Computed values

With r²SCAN + SOC, we obtain for electrons in SrYAgSeS2 (space group Cmcm) a highest power factor over relaxation time (300 K) of 5.0 ×10¹⁰ W/(m K² s), a highest power factor over relaxation time (600 K) of 15 ×10¹⁰ W/(m K² s) and a highest power factor over relaxation time (900 K) of 26 ×10¹⁰ W/(m K² s).